DFT results

According to HSEsol, a (11-20)-oriented La2RbCsO4 surface (P-6m2) (t_film = 3.7 Å) has an ionization potential (IP) of 3.83 eV.

At the DFT-PBEsol level, Co2RuTa (I4/mmm) shows an atomic volume of 12.6 Å^3/atom.

According to DFT-PBEsol, a (11-20)-oriented film of ZnHf2N (thickness ≈ 10 Å, indices referred to the ordered cell, Mn substituted for the outermost Zn) has a mean nearest-neighbour distance of 2.281 angstrom, a separation of the outermost nuclei along the surface normal of 7.935 angstrom and a nearest-neighbor distance between a substituted site and the rest of the film of 2.586 angstrom.

According to MS-B86bl, a neutral Ti-on-Ir antisite defect (TiIr) in IrMoTiZr (F-43m) (32-atom host supercell) has a near-Fermi-level density of states (DOS, window half-width ≈ 0.4 eV) of 0.666 states/eV per atom.